First-principles data

At the HSE06 hybrid DFT level, the (010) monoclinic GeSi2O6 surface [C2/c, No. 15] (11.1-Å-thick slab) shows an ionization potential of 7.61 eV.